First-principles data

r2SCAN+D3(BJ) gives tetragonal LaYCd6 (P4/mmm) a mean atomic volume of 23 Å3/atom. HSEsol+SOC predicts that Sc substituting for Ti (site 3 of 3) in Ti3CrAl2C2 (P3m1) (1 in 12) has a near-Fermi-level density of states (DOS, window half-width ≈ 0.4 eV) of 0.328 states/eV per atom. PET-OMAD-S (machine-learned potential) gives a Mo_Zr center in tetragonal CaZr2Pd9 (P4/mmm) (sublattice concentration 1/4) an energy of substitution of 3.5 eV. rVV10 predicts that a 2D sheet of monoclinic ordered InSe0.75S0.25 (Pm) (2L) has a cleavage energy of 0.3 J/m². r²SCAN gives a (010)-oriented surface of monoclinic CaAg3Ga3 (P21/m) (10.9 Å slab) (remark: doubtful: it includes the strain energy of another functional's geometry) a surface formation energy of 0.8 J/m². PBEsol predicts that a Ga_Cu⁰ center in tetragonal CuGaBr4 (I-4) (supercell of 30 atoms) has a calculated largest spacing between adjacent energy levels near the Fermi level of 1.866 eV and a calculated energy gap between occupied and unoccupied states of 1.866 eV. r²SCAN predicts that a Cr_Cu center in 3R-LaCuO2 (sublattice concentration 1/8) has a net spin magnetisation per cell of 5 μB. HSE06 gives orthorhombic Cs2AuP (Cmcm) a GH of 4.88 GPa, a VRH Young's modulus of 13.39 GPa, a Poisson's ratio (Voigt–Reuss–Hill average) of 0.370, a polycrystalline longitudinal sound velocity of 2.033 km s⁻¹, a transverse sound velocity vt of the polycrystalline aggregate of 0.922 km s⁻¹ and an elastic Debye temperature θD of 94.02 K. LDA gives monoclinic Pd3Au7 (C2/m) (remark: doubtful: it includes the strain energy of another functional's geometry) a ΔHf of 0.0 eV atom⁻¹. MS0 predicts that Au substituting for Pd in Ti3PdAl2 (Cmmm) (1 in 6) has a near-Fermi-level density of states (DOS, window half-width ≈ 0.4 eV) of 0.891 states/eV per atom. HSEsol predicts that a neutral Se vacancy (next to 1 Ga and 2 In) in a sheet of InGa3Se3S (32-atom cell) (remark: doubtful) has a CBM depth below vacuum of 4.1 eV. r²SCAN gives a Cl_Se center in monoclinic RuAsSe (P21/c) (sublattice concentration 1/12) a net spin magnetisation per cell of 1 μB and a largest on-site spin moment of 0.360 μB. PBEsol gives a (010)-oriented surface of orthorhombic BaHOCl (Pnma) (7.1 Å slab) an ionisation energy of 5.5 eV. r2SCAN+rVV10 predicts that a H_i⁰ center in monoclinic ordered PbS0.75Te0.25 (Cm) (supercell of 32 atoms) has a calculated largest spacing between adjacent energy levels near the Fermi level of 0.360 eV and a calculated energy gap between occupied and unoccupied states of 0.000 eV. PBEsol predicts that Ba6PtNi (P-31c) (remark: without LO-TO splitting) has a top zone-centre optical mode of 110 1/cm. HISS gives rhombohedral Rh3Ga4 (R-3m) a near-Fermi-level density of states (DOS, window half-width ≈ 0.4 eV) of 0.332 states/eV per atom.